Calculated properties

Q: What does DFT (r2SCAN) give for a Na dopant on a La site (Na_La) in amorphous La₄₀O₆₀ (site-to-site average) (remark: the same calculation in HSE06 failed its lab check; a learned potential made the glass)?
A: The acceptor ionization energy (0/−1) is 0.99 eV, the charge-state transition level (−1/−2) referenced to the VBM is 0.34 eV and the charge-state transition level (0/−2) referenced to the VBM is 0.66 eV.